DFT results

At the PBE+D3(BJ) level, monoclinic Ga4AlAs2P2Sb (space group Cm, #8) (remark: doubtful: it includes the strain energy of another functional's geometry) shows an alloy formation enthalpy from the Cm parent compounds Ga4AlAs4Sb and Ga4AlP4Sb of 1.659 meV/atom.